DFT results

- monolayer In₂S₃ in the α-In₂Se₃ structure, +4% in-plane biaxial strain, coherent polarization reversal, lattice parameters held fixed: DFT-LDA (remark: not checked against measurements) switching barrier 67.52 meV per 5-atom cell